Computed values

At the ωB97M-V/SMD//B3LYP-D4 with 12 explicit outer waters level, aqueous [Y(SO4)2(H2O)6]⁻ (square antiprismatic, singlet, ligand bound by 2 sulfuryl O; ligand, in any protonation state: sulfate) shows a Σq_IAO(outer H2O) of -0.09 e.
At the HSE06 ΔSCF on r2SCAN+rVV10 geometries level, a C atom (bonded to 3 H and C; 2.6 Å above the adsorbate-free surface's top heavy atom) of intact adsorbed AlEt2Cl on α-cristobalite SiO2(101) with 4.9 single silanols per nm² (coverage 0.61 per nm²) (remark: not checked against measurements) shows a core-level C 1s binding-energy shift (relative to C bonded to 3 H and C in gaseous AlEt2Cl, a mean over 2 such atoms) of -1.07 eV.
At the r2SCAN+rVV10 level, polar orthorhombic (Pca21) Hf0.5Zr0.5O2 with Ba on 3.12% of the cation sites and Ta on 6.25% of the cation sites (stress-free, one quasi-random Zr15Hf14Ta2BaO64 cell, uniform polarization reversal with oxygen crossing the cation planes, through Pbcm) shows a saddle-point volume per cation site of 33.23 Å^3 and a calculated VBM–CBM gap (at the transition state) of 3.93 eV.
According to LDA, antipolar orthorhombic (Pbca) Hf0.5Zr0.5O2 with Al on 12.5% of the cation sites and W on 6.25% of the cation sites (stress-free, one quasi-random Hf13Zr13Al4W2O64 cell) (remark: not checked against measurements) has a short lattice constant of the pseudocubic cell of 4.918 Å, an intermediate axis length of the pseudocubic unit cell of 4.971 Å and a longest pseudocubic lattice constant of 5.141 Å.
At the ωB97M-V/SMD//B3LYP-D4 level, the third intermediate in the aqueous cleavage of the Si-O bond of Si(C6H5)(OH)2-OSiH3 (a cluster model of a low-k film or a silane's monolayer) by HF with H3O⁺ (3 further explicit waters, etchant at 1 mol/L, its parts already together, associative path; at this point: adduct) shows a Wiberg bond index (WBI) for the Si-O bond to the departing group of 0.32, an intrinsic atomic orbital (IAO) charge on the Si center of 1.83 e, an IAO-derived partial atomic charge on the O being displaced of -0.84 e and a Si-F Wiberg bond order (new bond) of 0.53.
According to r2SCAN, an O atom (bonded to 1 In and 2 Ga; 3.49 Å from the defect) at interstitial H (charge +1; as a hydroxyl; nearest metals Zn at 2.4 Å, In at 2.7 Å, In at 2.8 Å, Zn at 2.9 Å and Ga at 3.2 Å) in a-In–Ga–Zn–O with cation ratio In:Ga:Zn = 1:4:1 (remark: not checked against measurements; a learned potential made the glass; without the cell's charged background, about 0.2 eV higher per unit of positive charge; with the core hole its sign may differ) has an initial-state contribution to the O 1s binding energy shift from the average over O atoms in the defect-free film of -0.56 eV and an initial-state oxygen 1s core-electron binding energy minus that of the same atom without the defect of 0.10 eV.
According to PBEsol, the band of the Hf-O stretch of OH bonded to Hf and La (one mode per cell) at the reacting site after the step O-H* + O-HfCl3* → (O)2HfCl2* + HCl (earlier: HfCl4 binds at O-H and loses Cl as HCl) on hydroxylated h-La2O3(0001) (10.0 OH nm⁻²) (1.2 nm² surface cell) (remark: such values missed their lab check in r2SCAN+rVV10; one of several forms of this termination; the product may have lower forms) has a harmonic vibrational frequency of 419 1/cm.
According to LAK + defect scattering theory, a single additional Zr atom in ZrSi [Cmcm] (occupying a Si site after displacing its Si atom) (remark: not checked against measurements; may not be converged with the cell's size; less reliable, as a host atom has left its site) has an average residual resistivity per at.% over crystal directions, dilute limit of 73.4 μΩ cm per at.%.
According to collision-limit rate theory on ωB97M-V//ωB97X-D3(BJ), the homogeneous gas reaction in which CuI and Al(C2H5)3 swap ligands to yield Cu(C2H5) and Al(C2H5)2I (remark: not checked against measurements; no saddle was found, and the real rate may be far lower; the pair may be trapped as a complex) has a log10 rate constant (upper bound, cm3 molecule-1 s-1, 100 °C, high-P limit) of -12.4, a log10 rate constant (upper bound, cm3 molecule-1 s-1, 200 °C, high-P limit) of -11.6, a log10 rate constant (upper bound, cm3 molecule-1 s-1, 300 °C, high-P limit) of -11.0 and a log10 rate constant (upper bound, cm3 molecule-1 s-1, 400 °C, high-P limit) of -10.7.
At the r2SCAN with HSE06 band edges level, a Mg substitutional on Zn (Mg_Zn) in zinc-blende ZnS [F-43m] (atoms exchanged with reservoirs of the pure elements) (remark: not checked against measurements) shows a formation energy with the Fermi level at midgap of -1.22 eV and a thermodynamically stable charge state at EF = E_VBM + Eg/2 of 0.00 e.
According to binary-encounter-Bethe (BEB) theory on Hartree-Fock orbitals with an ωB97M-V threshold, gaseous CrCp(NH2) (name: amido(cyclopentadienyl)chromium) (remark: not checked against measurements) has a total ionization cross section at an incident electron energy of 50 eV of 15.7 Å², a total ionization cross section at an incident electron energy of 70 eV of 16.7 Å², a total ionization cross section at an incident electron energy of 100 eV of 16.4 Å², a total ionization cross section at an incident electron energy of 200 eV of 13.3 Å², a total ionization cross section at an incident electron energy of 500 eV of 7.99 Å² and a total ionization cross section at an incident electron energy of 1000 eV of 4.90 Å².
According to PBE0-D3(BJ)/SMD//B3LYP-D4, the aqueous cleavage of the Si-O bond of Si(OSiH3)2(OH)-OH (a cluster model of SiO2) by F⁻ with NH4⁺ (3 further explicit waters, etchant at 1 mol/L, its parts already together, associative path) (remark: this method missed its lab check) has a reactant-complex free energy at 25 °C, referenced to the free reactants of 2.9 kJ/mol, a ΔG_TS1 relative to the sum of the isolated reactants (Si–F bond making, T = 25 °C) of 44.8 kJ/mol, a free energy of intermediate 1 (adduct) at 25 °C with respect to the separated reactants of 26.4 kJ/mol, a free energy of the second transition state (2 hydrogen transfers) with respect to the isolated reactants at 25 °C of 57.7 kJ/mol, a Gibbs free energy of the second intermediate (adduct) relative to the separated reactants at 25 °C of 55.6 kJ/mol and a Gibbs free energy of the third intermediate (adduct) relative to the separated reactants at 25 °C of 60.2 kJ/mol.